Computed values

According to SCAN, vacancy-ordered double perovskite Cs2PtCl6 (Fm-3m) (+1% uniaxial strain along [111]) has an electron band mass of 0.87 mₑ.
At the revTPSS level, LaInSeTe (R3m) shows an electron band mass of 0.66 mₑ.
At the DFT-PBEsol level, a sheet of InAlO3 (on the lattice of GaAlO3) shows an electron band mass of 0.55 mₑ.
According to r²SCAN+D3(BJ), Mg2GeO4 (No. 164) (uniaxial strain ε = -1.6% along [11-20]) has an electron band mass of 0.40 mₑ.
According to DFT-r2SCAN, SnWO5 (Cc) (-3% uniaxial strain along [010]) (remark: doubtful) has an electron band mass of 1.36 mₑ.
At the GLLB-SC level, CdPbSe2 (No. 31) shows an electron band mass of 0.45 mₑ.
According to PW91, MgKSb (No. 129) (-4.5% (001) biaxial strain) (remark: doubtful: the result may have an error that comes from the set-up or the analysis) has an electron band mass of 0.22 mₑ.
According to DFT (LDA), GeSc3SbS7 (No. 156) has an electron band mass of 1.10 mₑ.
According to DFT-PBE, HfSiC2 (No. 156) (remark: doubtful) has an electron band mass of 0.69 mₑ.
According to DFT-PBEsol, AlScO3 (No. 8) (uniaxial strain ε = -0.8% along [100]) (remark: doubtful) has an electron band mass of 1.63 mₑ.
According to DFT-r2SCAN, kalsilite (AlKSiO4) (No. 173) has an electron band mass of 0.50 mₑ.
According to non-SCC DFTB (tight binding), lonsdaleite (C) (P63/mmc) (+0.8% biaxial strain in the (0001) plane) has an electron band mass of 0.50 mₑ. As measured, unstrained C (diamond, Fd-3m) has an electron mass of 0.386 m_e (single crystal, conductivity, time-resolved cyclotron resonance).